First-principles data

formula & symmetry & system & method & result \\
\hline
SSe₇Sn₂V₂ & #156 & constrained to the Ti₂V₂SSe₇ lattice & PBEsol+DMFT & largest lasting moment of a d shell in the paramagnet 0.616 μB; largest instantaneous moment of a d shell 1.901 μB; mass enhancement of the quasiparticles 1.406 \\
CdF₄H₂ & #12 & - & HSE06+BSE & binding energy of the lowest direct exciton 1.179 eV; refractive index at 589 nm with excitons 1.521 \\